First-principles data

trigonal Sc4In2O9 [P-3c1] | the RPA on formation and cohesion (on r2SCAN's orbitals) | RPA atomization energy per atom: 6.02 eV/atom
MgNi5As2 [Immm] | the RPA on formation and cohesion (on r2SCAN's orbitals) | RPA atomization energy per atom: 3.79 eV/atom
SrZn [Pnma] | the RPA on formation and cohesion (on r2SCAN's orbitals) | RPA atomization energy per atom: 1.49 eV/atom
HfTi3N4 [Cmmm] | the RPA on formation and cohesion (on r2SCAN's orbitals) | RPA atomization energy per atom: 6.66 eV/atom